Calculated properties

Compound, Symmetry, Case, Functional, Remark, Result
Sr₂Zr₃O₈, C2/m, -, HSE06, -, minimum first-shell distance around Zr 2.042 Å; longest Zr–X distance (X = first-shell neighbor) 2.223 Å
Zr₂Ta₂NbCo, C2/m, -, r²SCAN, -, minimum first-shell distance around Zr 3.055 Å; longest Zr–X distance (X = first-shell neighbor) 3.378 Å
ZrTi₄Ir, C2/m, -, r²SCAN, -, minimum first-shell distance around Zr 2.791 Å; longest Zr–X distance (X = first-shell neighbor) 3.213 Å
ZrIrNiSn, R3m, uniaxial strain ∥ [112̄0]: -2.4%, GGA-PBEsol, "doubtful: the cells may differ in a second way, such as a distortion that only some of them made, so their differences needn't come from the stated change", minimum first-shell distance around Zr 2.632 Å
Ba₂YZrO₆, C2/m, -, r²SCAN, -, minimum first-shell distance around Zr 2.098 Å; longest Zr–X distance (X = first-shell neighbor) 2.100 Å